LaAmI₆ (P6̄) (1 + 1 superlattice) was studied in DFT-r2SCAN (remark: doubtful), where its density of states within about 0.4 eV of the Fermi energy equals 0.856 states/eV per atom and its spin polarization near EF equals 71.35 %.
Ti2CdAu (P21/m) (4 + 4 superlattice) was studied in MACE-MPA-0 (machine-learned potential), where its cell volume per atom equals 17.8 Å³ per atom.
Within LAK, SrMg₂Au (Cmcm) is found to have a density of states within about 0.4 eV of the Fermi energy of 0.491 states/eV per atom.
Zr3Au2In (P4/mmm) was studied in AM05, where its theoretical VBM–CBM gap equals 0.00 eV.